First-principles data

* zinc-blende GaP [F-43m], Cr on Ga's site, charge 0, spin 3/2, about C3v symmetry, nucleus: Cr with 4 P at 2.36 to 2.38 Å, part of the defect and with the most spin: DD-PBE0 on HSE06 geometries (remark: transition-metal guests' couplings missed their lab check; the orbital term is left out, and may be large) isotropic ⁵³Cr hyperfine coupling constant 12.5 MHz, chromium-53 anisotropic hyperfine coupling T (A∥ = a_iso + 2T) -4.19 MHz
* zinc-blende SiGe, Cr_i, an ordered alloy, charge +1, spin 5/2, about Td symmetry, nucleus: Cr with 4 Si at 2.51 Å and 6 Ge at 2.81 to 2.82 Å, part of the defect and with the most spin: r2SCAN on HSE06 geometries (remark: transition-metal guests' couplings missed their lab check; the orbital term is left out, and may be large; in a test radical the isotropic part was over 25% off the all-electron value) isotropic ⁵³Cr hyperfine coupling constant 8.47 MHz, chromium-53 anisotropic hyperfine coupling T (A∥ = a_iso + 2T) 0.00 MHz
* diamond cubic silicon, Sn_Si–Cr_i center, charge +1, spin 5/2, about C2v symmetry, nucleus: Cr with 9 Si at 2.48 to 2.78 Å and 1 Sn at 2.84 Å, part of the defect and with the most spin: hybrid DFT (HSE06) (remark: transition-metal guests' couplings missed their lab check; the orbital term is left out, and may be large) isotropic ⁵³Cr hyperfine coupling constant 17.5 MHz, chromium-53 anisotropic hyperfine coupling T (A∥ = a_iso + 2T) -0.04 MHz